First-principles data

Compound  Case  Theory  Remark  0 K thermochemical limit for the reaction [eV]
gas-phase dissociative ionization e⁻ + GaH3(SMe2) → GaH3 + Me2S⁺ + 2 e⁻  -  r²SCAN-D4//ωB97X-D3(BJ)  not checked against measurements  9.22
ionizing collision of an electron with a free IrCl2 molecule producing IrCl + Cl⁺ + 2e  -  ωB97M-V//ωB97X-D3(BJ)  not checked against measurements  16.90
gas-phase dissociative ionization e⁻ + Mo(NtBu)2Cl → Mo(NtBu)Cl⁺ + NtBu + 2 e⁻  -  B2GP-PLYP-D3(BJ)//ωB97X-D3(BJ)  not checked against measurements; spin-contaminated  12.19
the gas-phase dissociative ionization e⁻ + CHF=CF → C2HF⁺ + F + 2 e⁻  parent molecule: 1,2-difluorovinyl radical  CCSD(T)//ωB97X-D3(BJ)  not checked against measurements  13.49
the gas-phase dissociative electron attachment e⁻ + SiH3(NCO) → SiH2(NCO)⁻ + H  -  r²SCAN-D4//ωB97X-D3(BJ)  not checked against measurements  2.00
fragmentation of gaseous (CF3CO)2O into CF3CO2 and CF3CO⁻ upon electron capture  parent molecule: trifluoroacetic anhydride  ωB97M-V//ωB97X-D3(BJ)  not checked against measurements  2.33
gas-phase dissociative ionization e⁻ + Co(NH2)(chd) → Co(chd)⁺ + NH2 + 2 e⁻  chd: 1,3-cyclohexadiene  r²SCAN-D4//ωB97X-D3(BJ)  not checked against measurements; a ground state's spin is unsure  9.50
gas-phase dissociative ionization e⁻ + SiMe2(NH2) → SiMe(NH2)⁺ + CH3 + 2 e⁻  -  r²SCAN-D4//ωB97X-D3(BJ)  not checked against measurements  9.82
the gas-phase dissociative ionization e⁻ + Mo(iPrCp)H → Mo(iPrCp)⁺ (rearranged) + H + 2 e⁻  -  PBE0-D3(BJ)//ωB97X-D3(BJ)  not checked against measurements; a ground state's spin is unsure  8.54
gas-phase dissociative ionization e⁻ + Si(O)HMe → Si(O)Me + H⁺ + 2 e⁻  -  ωB97M-V//ωB97X-D3(BJ)  not checked against measurements  17.03
gas-phase dissociative electron attachment e⁻ + MgCl(NHtBu) → Mg(NHtBu) + Cl⁻  -  B2GP-PLYP-D3(BJ)//ωB97X-D3(BJ)  not checked against measurements  1.30
gas-phase EI fragmentation GeBrI2 + e⁻ → [GeI2]⁺ + Br + 2e⁻  -  r²SCAN-D4//ωB97X-D3(BJ)  not checked against measurements  10.68
dissociative attachment process e + AlHI2 → H + AlI2⁻ in the gas phase  -  PBE0-D3(BJ)//ωB97X-D3(BJ)  not checked against measurements  0.64
gas-phase dissociative electron attachment e⁻ + CH3CF=CH2 → CH2=CF⁻ + CH3  parent molecule: 2-fluoropropene  PBE0-D3(BJ)//ωB97X-D3(BJ)  not checked against measurements  3.14
gas-phase dissociative ionization e⁻ + BHMeCl → BHMe + Cl⁺ + 2 e⁻  -  B2GP-PLYP-D3(BJ)//ωB97X-D3(BJ)  not checked against measurements  18.16
CF2Cl⁺ + CF3 + 2e⁻ channel in electron ionization of gas-phase C2F5Cl  parent molecule: chloropentafluoroethane  ωB97M-V//ωB97X-D3(BJ)  -  12.41
gas-phase dissociative electron attachment e⁻ + Mo(NtBu)(OH) → Mo(OH)⁻ + NtBu  -  r²SCAN-D4//ωB97X-D3(BJ)  not checked against measurements  4.24
gas-phase dissociative electron attachment e⁻ + WOCl4(NHMe2) → WOCl4⁻ + HNMe2  -  PBE0-D3(BJ)//ωB97X-D3(BJ)  not checked against measurements  -2.54
gas-phase dissociative ionization e⁻ + Si(OMe)3(OPh) → Si(OMe)2(OPh)⁺ + OCH3 + 2 e⁻  -  B2GP-PLYP-D3(BJ)//ωB97X-D3(BJ)  not checked against measurements  11.40
gas-phase dissociative electron attachment e⁻ + SiCpMe → SiMe⁻ + Cp  -  PBE0-D3(BJ)//ωB97X-D3(BJ)  not checked against measurements  2.13
the gas-phase dissociative electron attachment e⁻ + WO(NH2) → W(NH2)⁻ + O  -  r²SCAN-D4//ωB97X-D3(BJ)  not checked against measurements  7.18
ion-pair production in the gas phase (e + W(CO)3(PH3) → PH3⁺ + W(CO)3⁻ + e)  -  PBE0-D3(BJ)//ωB97X-D3(BJ)  not checked against measurements  9.53
dissociative attachment process e + IrF3(NH2) → F + IrF2(NH2)⁻ in the gas phase  -  B2GP-PLYP-D3(BJ)//ωB97X-D3(BJ)  not checked against measurements  1.48
gas-phase dissociative electron attachment e⁻ + Hdmae → (CH3)2NCH2CH2 + OH⁻  parent molecule: 2-dimethylaminoethanol  B2GP-PLYP-D3(BJ)//ωB97X-D3(BJ)  not checked against measurements  2.23